Simulation summary

1. Sr2InPuO6 in P21/c: r2SCAN shifted to the HSE06 gap onset of direct absorption at 1 per μm 3.44 eV, theoretical onset above band gap 0.60 eV, onset of direct absorption at 10 per μm 5.04 eV, direct absorption at 589 nm 0.00 per μm, efficiency of an ideal solar cell 0.5 μm thick by direct absorption 2.9 %
2. K₂SrCl₄ in Pbam, no. 55: r2SCAN+rVV10 shifted to the HSE06 gap onset of direct absorption at 1 per μm 6.60 eV, theoretical onset above band gap 0.07 eV, onset of direct absorption at 10 per μm 7.56 eV, direct absorption at 589 nm 0.00 per μm, efficiency of an ideal solar cell 0.5 μm thick by direct absorption 0.0 %
3. Na10O3Cl4 in I4/mmm: r2SCAN shifted to the HSE06 gap onset of direct absorption at 1 per μm 3.60 eV, theoretical onset above band gap 0.03 eV, onset of direct absorption at 10 per μm 5.46 eV, direct absorption at 589 nm 0.00 per μm, efficiency of an ideal solar cell 0.5 μm thick by direct absorption 0.9 %
4. C24H26O6S2 in P-1: r2SCAN+rVV10 shifted to the HSE06 gap onset of direct absorption at 1 per μm 3.78 eV, theoretical onset above band gap 0.08 eV, onset of direct absorption at 10 per μm 3.79 eV, direct absorption at 589 nm 0.00 per μm, efficiency of an ideal solar cell 0.5 μm thick by direct absorption 0.3 %
5. Ba₂SrTi₃O₉ in Cmm2, no. 35: r2SCAN shifted to the HSE06 gap onset of direct absorption at 1 per μm 3.80 eV, theoretical onset above band gap 0.47 eV, onset of direct absorption at 10 per μm 4.19 eV, direct absorption at 589 nm 0.00 per μm, efficiency of an ideal solar cell 0.5 μm thick by direct absorption 0.4 %
6. Rb₃SrCd₂Br₉ in P3̄m1, no. 164: r2SCAN+rVV10 shifted to the HSE06 gap onset of direct absorption at 1 per μm 3.82 eV, theoretical onset above band gap 0.41 eV, onset of direct absorption at 10 per μm 4.82 eV, direct absorption at 589 nm 0.00 per μm, efficiency of an ideal solar cell 0.5 μm thick by direct absorption 0.3 %
7. Sr2CaV2O8 in R-3m: r2SCAN shifted to the HSE06 gap onset of direct absorption at 1 per μm 5.46 eV, theoretical onset above band gap 0.22 eV, onset of direct absorption at 10 per μm 5.57 eV, direct absorption at 589 nm 0.00 per μm, efficiency of an ideal solar cell 0.5 μm thick by direct absorption 0.0 %
8. Ca2TiSn2O8 in C2/m: r2SCAN shifted to the HSE06 gap onset of direct absorption at 1 per μm 4.43 eV, theoretical onset above band gap 0.24 eV, onset of direct absorption at 10 per μm 4.77 eV, direct absorption at 589 nm 0.00 per μm, efficiency of an ideal solar cell 0.5 μm thick by direct absorption 0.0 %
9. Ag₃UI₂F₆ in C2/m, no. 12: r2SCAN+U shifted to the HSE06 gap onset of direct absorption at 1 per μm 3.18 eV, theoretical onset above band gap 0.29 eV, onset of direct absorption at 10 per μm 5.12 eV, direct absorption at 589 nm 0.00 per μm, efficiency of an ideal solar cell 0.5 μm thick by direct absorption 3.1 %
10. Rb₂LiPbBr₅ in Cmc2₁, no. 36: r2SCAN shifted to the HSE06 gap with spin–orbit coupling onset of direct absorption at 1 per μm 3.40 eV, theoretical onset above band gap 0.11 eV, onset of direct absorption at 10 per μm 3.90 eV, direct absorption at 589 nm 0.00 per μm, efficiency of an ideal solar cell 0.5 μm thick by direct absorption 1.6 %
11. C10H18O10Sr in P-1: r2SCAN+rVV10 shifted to the HSE06 gap onset of direct absorption at 1 per μm 6.83 eV, theoretical onset above band gap 0.37 eV, onset of direct absorption at 10 per μm 7.57 eV, direct absorption at 589 nm 0.00 per μm, efficiency of an ideal solar cell 0.5 μm thick by direct absorption 0.0 %
12. GdMnGe₂O₇ in Cmme, no. 67: r2SCAN+U shifted to the HSE06 gap onset of direct absorption at 1 per μm 3.81 eV, theoretical onset above band gap 0.21 eV, onset of direct absorption at 10 per μm 4.89 eV, direct absorption at 589 nm 0.00 per μm, efficiency of an ideal solar cell 0.5 μm thick by direct absorption 0.2 %
13. K2NaCeCl6 in P21/c: r2SCAN+U shifted to the HSE06 gap onset of direct absorption at 1 per μm 6.33 eV, theoretical onset above band gap 1.47 eV, onset of direct absorption at 10 per μm 7.97 eV, direct absorption at 589 nm 0.00 per μm, efficiency of an ideal solar cell 0.5 μm thick by direct absorption 0.0 %
14. brenkite (Ca₂(CO₃)F₂): r2SCAN shifted to the HSE06 gap onset of direct absorption at 1 per μm 7.44 eV, theoretical onset above band gap 0.05 eV, onset of direct absorption at 10 per μm 8.46 eV, direct absorption at 589 nm 0.00 per μm, efficiency of an ideal solar cell 0.5 μm thick by direct absorption 0.0 %
15. Ca₄Zn₃F₁₄ in P6̄2m, no. 189: r2SCAN shifted to the HSE06 gap onset of direct absorption at 1 per μm 8.41 eV, theoretical onset above band gap 0.90 eV, onset of direct absorption at 10 per μm 8.81 eV, direct absorption at 589 nm 0.00 per μm, efficiency of an ideal solar cell 0.5 μm thick by direct absorption 0.0 %
16. CsPO₂Cl₂ in Pnma, no. 62: r2SCAN shifted to the HSE06 gap onset of direct absorption at 1 per μm 6.82 eV, theoretical onset above band gap 0.49 eV, onset of direct absorption at 10 per μm 7.30 eV, direct absorption at 589 nm 0.00 per μm, efficiency of an ideal solar cell 0.5 μm thick by direct absorption 0.0 %
17. La₂MnTiO₆ in P2₁/c, no. 14: r2SCAN+U shifted to the HSE06 gap onset of direct absorption at 1 per μm 3.42 eV, theoretical onset above band gap 0.18 eV, onset of direct absorption at 10 per μm 3.62 eV, direct absorption at 589 nm 0.00 per μm, efficiency of an ideal solar cell 0.5 μm thick by direct absorption 1.6 %
18. Rb₂Ga₂O(PO₄)₂ in P1̄, no. 2: r2SCAN shifted to the HSE06 gap onset of direct absorption at 1 per μm 6.42 eV, theoretical onset above band gap 0.47 eV, onset of direct absorption at 10 per μm 7.45 eV, direct absorption at 589 nm 0.00 per μm, efficiency of an ideal solar cell 0.5 μm thick by direct absorption 0.0 %
19. Rb₃AlSe₃ in C2/m, no. 12: r2SCAN+rVV10 shifted to the HSE06 gap onset of direct absorption at 1 per μm 3.68 eV, theoretical onset above band gap 0.42 eV, onset of direct absorption at 10 per μm 4.25 eV, direct absorption at 589 nm 0.00 per μm, efficiency of an ideal solar cell 0.5 μm thick by direct absorption 0.6 %
20. CuTiO₃ in P1̄, no. 2: r2SCAN shifted to the HSE06 gap onset of direct absorption at 1 per μm 3.71 eV, theoretical onset above band gap 0.32 eV, onset of direct absorption at 10 per μm 3.87 eV, direct absorption at 589 nm 0.00 per μm, efficiency of an ideal solar cell 0.5 μm thick by direct absorption 0.5 %
21. C9H6CoN6O2 in C2/m: r2SCAN+rVV10 shifted to the HSE06 gap onset of direct absorption at 1 per μm 3.19 eV, theoretical onset above band gap 0.08 eV, onset of direct absorption at 10 per μm 4.96 eV, direct absorption at 589 nm 0.00 per μm, efficiency of an ideal solar cell 0.5 μm thick by direct absorption 2.6 %
22. Rb₃K₂AgF₆ in C2/m, no. 12: r2SCAN shifted to the HSE06 gap onset of direct absorption at 1 per μm 7.10 eV, theoretical onset above band gap 1.99 eV, onset of direct absorption at 10 per μm 7.61 eV, direct absorption at 589 nm 0.00 per μm, efficiency of an ideal solar cell 0.5 μm thick by direct absorption 0.0 %
23. GdLuO₃ in Pnma, no. 62: r2SCAN shifted to the HSE06 gap onset of direct absorption at 1 per μm 6.14 eV, theoretical onset above band gap 0.05 eV, onset of direct absorption at 10 per μm 6.29 eV, direct absorption at 589 nm 0.00 per μm, efficiency of an ideal solar cell 0.5 μm thick by direct absorption 0.0 %
24. C₆H₁₀S₂ in P2₁/c, no. 14: r2SCAN+rVV10 shifted to the HSE06 gap onset of direct absorption at 1 per μm 4.53 eV, theoretical onset above band gap 0.01 eV, onset of direct absorption at 10 per μm 4.72 eV, direct absorption at 589 nm 0.00 per μm, efficiency of an ideal solar cell 0.5 μm thick by direct absorption 0.0 %
25. Rb₃MnCl₅ in I4/mcm, no. 140: r2SCAN+U+rVV10 shifted to the HSE06 gap onset of direct absorption at 1 per μm 5.74 eV, theoretical onset above band gap 0.05 eV, onset of direct absorption at 10 per μm 6.74 eV, direct absorption at 589 nm 0.00 per μm, efficiency of an ideal solar cell 0.5 μm thick by direct absorption 0.0 %
26. TbCl2F in C2/c: r2SCAN shifted to the HSE06 gap (remark: 4f levels left out) onset of direct absorption at 1 per μm 6.38 eV, theoretical onset above band gap 0.08 eV, onset of direct absorption at 10 per μm 6.68 eV, direct absorption at 589 nm 0.00 per μm, efficiency of an ideal solar cell 0.5 μm thick by direct absorption 0.0 %
27. KCu₃P₃O₈F₆ in C2/c, no. 15: r2SCAN shifted to the HSE06 gap onset of direct absorption at 1 per μm 4.50 eV, theoretical onset above band gap 0.23 eV, onset of direct absorption at 10 per μm 4.85 eV, direct absorption at 589 nm 0.00 per μm, efficiency of an ideal solar cell 0.5 μm thick by direct absorption 0.0 %
28. K₂MgRuH₆ in P3̄m1, no. 164: r2SCAN shifted to the HSE06 gap onset of direct absorption at 1 per μm 3.83 eV, theoretical onset above band gap 0.25 eV, onset of direct absorption at 10 per μm 5.83 eV, direct absorption at 589 nm 0.00 per μm, efficiency of an ideal solar cell 0.5 μm thick by direct absorption 0.2 %
29. LiLa2FeO6 in R-3: r2SCAN+U shifted to the HSE06 gap onset of direct absorption at 1 per μm 2.90 eV, theoretical onset above band gap 0.23 eV, onset of direct absorption at 10 per μm 3.06 eV, direct absorption at 589 nm 0.00 per μm, efficiency of an ideal solar cell 0.5 μm thick by direct absorption 5.4 %
30. Na₃PdIn₃O₈ in R3̄m, no. 166: r2SCAN shifted to the HSE06 gap onset of direct absorption at 1 per μm 3.92 eV, theoretical onset above band gap 0.62 eV, onset of direct absorption at 10 per μm 4.45 eV, direct absorption at 589 nm 0.00 per μm, efficiency of an ideal solar cell 0.5 μm thick by direct absorption 0.1 %
31. C₉H₂₁CuIN₃ in P1̄, no. 2: r2SCAN+rVV10 shifted to the HSE06 gap onset of direct absorption at 1 per μm 4.74 eV, theoretical onset above band gap 0.54 eV, onset of direct absorption at 10 per μm 4.85 eV, direct absorption at 589 nm 0.00 per μm, efficiency of an ideal solar cell 0.5 μm thick by direct absorption 0.0 %
32. rhombohedral perovskite KNbO₃: r2SCAN shifted to the HSE06 gap onset of direct absorption at 1 per μm 4.63 eV, theoretical onset above band gap 0.95 eV, onset of direct absorption at 10 per μm 4.70 eV, direct absorption at 589 nm 0.00 per μm, efficiency of an ideal solar cell 0.5 μm thick by direct absorption 0.0 %